1. MoF3 (Pm-3m): r2SCAN+U net moment 0.0 μB/atom
2. NaTaSi₂N₄ (P6₃/mmc, no. 194): r2SCAN meta-GGA net moment 0.0 μB/atom
3. Ge₃Se₂ (P3̄m1, no. 164): HSE06 hybrid DFT net moment 0.0 μB/atom
4. Be₂TaN₃ (Cc, no. 9): r2SCAN meta-GGA net moment 0.0 μB/atom
5. BiWSe2 (P-6m2): r2SCAN+rVV10 net moment 0.0 μB/atom
6. AcBiO₄ (I4₁/amd, no. 141): r2SCAN meta-GGA net moment 0.0 μB/atom
7. Sc₅Se₆ (C2/m, no. 12): r2SCAN meta-GGA net moment 0.0 μB/atom
8. Mn₃H₂F₈ (C2/m, no. 12): r2SCAN+U (remark: the magnetic order is undecided) net moment 0.4 μB/atom
9. Sc₅MgOs₄ (P4/m, no. 83): r2SCAN meta-GGA net moment 0.0 μB/atom
10. LiBa₃Nb₂O₅(BO₃)₂F (Imm2, no. 44): r2SCAN meta-GGA net moment 0.0 μB/atom
11. Al₂SiSeS₄ (Imm2, no. 44): r2SCAN meta-GGA net moment 0.0 μB/atom
12. Ga2GeAs (P-4m2): r2SCAN meta-GGA net moment 0.0 μB/atom
13. MgNiP₂O₇ (P1, no. 1): r2SCAN+U (remark: the magnetic order is undecided) net moment 0.0 μB/atom
14. Li₂LaAlSe₄ (I4̄2m, no. 121): r2SCAN meta-GGA net moment 0.0 μB/atom
15. La₂Be₂TiO₇ (P4̄2₁m, no. 113): HSE06 hybrid DFT net moment 0.0 μB/atom
16. CaYNbVO₆ (Pc, no. 7): r2SCAN+U net moment 0.0 μB/atom